compound	symmetry	case	method	frequency at 50% cumulative lattice thermal conductivity [cm^-1]	frequency at 90% cumulative lattice thermal conductivity [cm^-1]
CrI3	R-3, #148	for T = 600 K	r2SCAN+U+rVV10	33	84
SeO2	P212121, #19	for T = 300 K	r2SCAN+rVV10	49	349